{"compound": "an isolated pair of neutral N and Mn atoms", "system": "lowest electronic state found, head-on collision, by centre-of-mass energy", "method": "scalar-relativistic r2SCAN", "remark": "not checked against measurements", "distance of closest approach (at 1 eV) [Å]": 1.233, "distance of closest approach (at 3 eV) [Å]": 1.175, "distance of closest approach (at 10 eV) [Å]": 1.057, "distance of closest approach (at 30 eV) [Å]": 0.899, "distance of closest approach (at 100 eV) [Å]": 0.708, "distance of closest approach (at 300 eV) [Å]": 0.538}
{"compound": "S + Lu system (two neutral atoms in free space)", "system": "lowest electronic state found, head-on collision, by centre-of-mass energy", "method": "scalar-relativistic MP2", "remark": "not checked against measurements", "distance of closest approach (at 1 eV) [Å]": 1.697, "distance of closest approach (at 3 eV) [Å]": 1.644, "distance of closest approach (at 10 eV) [Å]": 1.513, "distance of closest approach (at 30 eV) [Å]": 1.304, "distance of closest approach (at 300 eV) [Å]": 0.806, "distance of closest approach (at 1000 eV) [Å]": 0.573}
{"compound": "Pd + Pd system (two neutral atoms in free space)", "system": "lowest electronic state found, head-on collision, by centre-of-mass energy", "method": "scalar-relativistic MP2", "remark": "not checked against measurements", "distance of closest approach (at 1 eV) [Å]": 1.944, "distance of closest approach (at 3 eV) [Å]": 1.831, "distance of closest approach (at 10 eV) [Å]": 1.642, "distance of closest approach (at 30 eV) [Å]": 1.432, "distance of closest approach (at 100 eV) [Å]": 1.169, "distance of closest approach (at 300 eV) [Å]": 0.927}
{"compound": "P + Mo system (two neutral atoms in free space)", "system": "lowest electronic state found, head-on collision, by centre-of-mass energy", "method": "scalar-relativistic MP2", "remark": "not checked against measurements", "distance of closest approach (at 1 eV) [Å]": 1.670, "distance of closest approach (at 3 eV) [Å]": 1.610, "distance of closest approach (at 10 eV) [Å]": 1.471, "distance of closest approach (at 30 eV) [Å]": 1.274, "distance of closest approach (at 300 eV) [Å]": 0.775, "distance of closest approach (at 1000 eV) [Å]": 0.529}
{"compound": "Br + Tl system (two neutral atoms in free space)", "system": "lowest electronic state found, head-on collision, by centre-of-mass energy", "method": "scalar-relativistic MP2", "remark": "not checked against measurements", "distance of closest approach (at 300 eV) [Å]": 0.957, "distance of closest approach (at 1000 eV) [Å]": 0.710, "distance of closest approach (at 3000 eV) [Å]": 0.518}
{"compound": "Al + Al system (two neutral atoms in free space)", "system": "lowest electronic state found, head-on collision, by centre-of-mass energy", "method": "scalar-relativistic CCSD(T)", "remark": "not checked against measurements", "distance of closest approach (at 1 eV) [Å]": 1.877, "distance of closest approach (at 3 eV) [Å]": 1.735, "distance of closest approach (at 10 eV) [Å]": 1.469, "distance of closest approach (at 30 eV) [Å]": 1.134, "distance of closest approach (at 100 eV) [Å]": 0.812, "distance of closest approach (at 300 eV) [Å]": 0.595}
{"compound": "Co + Re system (two neutral atoms in free space)", "system": "lowest electronic state found, head-on collision, by centre-of-mass energy", "method": "scalar-relativistic LDA", "remark": "not checked against measurements", "distance of closest approach (at 300 eV) [Å]": 0.846, "distance of closest approach (at 1000 eV) [Å]": 0.643, "distance of closest approach (at 3000 eV) [Å]": 0.4685}
{"compound": "Ar + Mn system (two neutral atoms in free space)", "system": "lowest electronic state found, head-on collision, by centre-of-mass energy", "method": "scalar-relativistic r2SCAN", "remark": "not checked against measurements", "distance of closest approach (at 1000 eV) [Å]": 0.4804, "distance of closest approach (at 3000 eV) [Å]": 0.3212}